Simulation summary

Formula & Symmetry & Case & Functional & Minimum Cl-Ti distance [angstrom] & Minimum Cl-Si distance [angstrom] & Distance from Cl to the nearest ideal Si lattice site (vacant) [angstrom] \\
\hline
Ti$_5$Si$_3$ & P6$_3$/mcm, #193 & Cl bound to the Si vacancy, Cl adjacent to 9 Ti and 2 Si & r2SCAN meta-GGA & 2.51 & 3.18 & 0.12 \\